Simulation summary

We ran HSE06 on the (100) facet of Hf-Ti-Ga compound HfTi₂Ga₂ in P4/mbm (d_slab = 14.4 Å) and found that its D(E) averaged from about 0.2 eV below to about 0.2 eV above EF is 0.774 states/eV per atom. When the (110) facet of β-W (d_slab = 15.1 Å) is calculated with HSE06, the D(E) averaged from about 0.2 eV below to about 0.2 eV above EF is 0.569 states/eV per atom. We ran r2SCAN on a (11-20)-cut slab of Nb-Pt-Cu compound NbPtCu (roughly 9 Å in thickness, outermost Cu sites occupied by Mn) and found that its D(E) averaged from about 0.2 eV below to about 0.2 eV above EF is 0.823 states/eV per atom, its degree of spin polarisation around EF is -3.20 % and its maximum site-projected spin moment is 4.012 μB. We ran r2SCAN+SOC on the Zr-Ir-Au-Al compound Zr₃Ir₂AuAl₃ in P-62m and found that its D(E) averaged from about 0.2 eV below to about 0.2 eV above EF is 0.258 states/eV per atom. We ran r2SCAN on the (11-20) facet of manganese molybdenum phosphide MnMoP₂ in P6₃/mmc (d_slab = 4.8 Å) and found that its D(E) averaged from about 0.2 eV below to about 0.2 eV above EF is 0.479 states/eV per atom, its degree of spin polarisation around EF is -5.75 % and its maximum site-projected spin moment is 3.588 μB. We ran SOGGA on the (110) facet of Zr-Au-Ga compound ZrAuGa in Pnma (d_slab = 6.9 Å) and found that its D(E) averaged from about 0.2 eV below to about 0.2 eV above EF is 0.639 states/eV per atom. We ran PBEsol on the (10-11) facet of Rh-Pt-Pd compound RhPt₃Pd₃ in R-3 (d_slab = 11.4 Å) and found that its D(E) averaged from about 0.2 eV below to about 0.2 eV above EF is 1.930 states/eV per atom. When the (001) facet of In₃Se₂S₂ in C2/m (d_slab = 19.9 Å) is calculated with PBEsol+D3(BJ), the D(E) averaged from about 0.2 eV below to about 0.2 eV above EF is 0.211 states/eV per atom. Experimentally, Fe (γ (fcc)) has an ordered moment of 0.7 μB (for Fe, precipitates in fcc copper, 1.5-4.6 K, neutron diffraction). When A15 Fe is calculated with r2SCAN, the D(E) averaged from about 0.2 eV below to about 0.2 eV above EF is 0.765 states/eV per atom, the degree of spin polarisation around EF is -67.77 % and the maximum site-projected spin moment is 2.819 μB. We ran r2SCAN+D3(BJ)-ATM+SOC on the (11-20) surface of TaVB4 in P6/mmm (9.1 Å film) and found that its D(E) averaged from about 0.2 eV below to about 0.2 eV above EF is 0.353 states/eV per atom. We ran HSE06 on the (11-20) facet of hafnium gallium nitride Hf₂GaN in R3m (d_slab = 7.9 Å) and found that its D(E) averaged from about 0.2 eV below to about 0.2 eV above EF is 0.432 states/eV per atom. When a (110)-cut slab of cobalt gallium germanide CoGaGe (ca. 10 Å thick, in the ordered crystal's own setting, outermost Co sites occupied by Ni) is calculated with HSE06, the D(E) averaged from about 0.2 eV below to about 0.2 eV above EF is 0.442 states/eV per atom.